| crystal | space group | method | computed minimum direct energy gap [eV] |
|---|---|---|---|
| dimanganese trisulfate | R-3 | r2SCAN | 0.56 |
| Mg2ZnF6 | I4_1/amd | PBE | 5.79 |